Na3CePa2Se6 (space group C2/m) / r2SCAN+rVV10 / electrons per atom (filled shells, Ce 5d): 1.8 / electrons per atom (filled shells, Ce 4f): 1.2 / band centre from the Fermi level (filled shells, Ce 4f): -0.72 eV / electrons per atom (filled shells, Pa 6d): 2.4 / electrons per atom (filled shells, Pa 5f): 1.9 / band centre from the Fermi level (filled shells, Pa 5f): -1.02 eV
La3RhPd2In3 (space group P-62m) / DFT (r2SCAN) / electrons per atom (filled shells, La 5d): 2.1 / band centre from the Fermi level (filled shells, La 5d): -2.22 eV / electrons per atom (filled shells, La 4f): 0.2 / band centre from the Fermi level (filled shells, La 4f): -1.68 eV / electrons per atom (filled shells, Rh 4d): 8.4 / band centre from the Fermi level (filled shells, Rh 4d): -2.12 eV
AuIn (space group Cmcm) / DFT (r2SCAN) / electrons per atom (filled shells, Au 5d): 9.6 / band centre from the Fermi level (filled shells, Au 5d): -4.91 eV / electrons per atom (filled shells, In 5s): 1.4 / band centre from the Fermi level (filled shells, In 5s): -5.17 eV / electrons per atom (filled shells, In 5p): 2.0 / band centre from the Fermi level (filled shells, In 5p): -3.89 eV
Pd3AuO6 (space group Cmmm) / DFT (r2SCAN) / electrons per atom (filled shells, Pd 4d): 8.1 / band centre from the Fermi level (filled shells, Pd 4d): -3.74 eV / electrons per atom (filled shells, Au 5d): 9.1 / band centre from the Fermi level (filled shells, Au 5d): -3.76 eV / electrons per atom (filled shells, O 2p): 4.8 / band centre from the Fermi level (filled shells, O 2p): -4.67 eV